Calculated properties

r2SCAN predicts that orthorhombic Cu3Al (No. 65) (with the lattice vectors of NiCu3) has an average nearest-neighbor distance ⟨dNN⟩ of 2.500 Å and an average of the 12 shortest interatomic distances from the Al site of 2.506 Å.
r2SCAN predicts that tetragonal CoZr5 (No. 123) (+1.5% shear deformation between [100] and [001]) has an average nearest-neighbor distance ⟨dNN⟩ of 2.943 Å, a shortest Zr–neighbor distance in the first coordination shell of 2.729 Å and a longest Zr–X distance (X = first-shell neighbor) of 3.227 Å.
r2SCAN predicts that zinc telluride (+1.5% shear deformation between [001] and [110]) has an average nearest-neighbor distance ⟨dNN⟩ of 2.640 Å, a shortest Zn–neighbor distance in the first coordination shell of 2.640 Å and a longest Zn–X distance (X = first-shell neighbor) of 2.653 Å.
r2SCAN gives monoclinic Cu3AuCa2 (No. 8) (with the lattice vectors of Ca2AuZn3) an average nearest-neighbor distance ⟨dNN⟩ of 2.746 Å and an average distance from the Cu site to its first coordination shell of 2.826 Å.